* GeMn2F6 (P-31m): MACE-MPA-0 (machine-learned potential) cell volume per atom 14.9 A^3/atom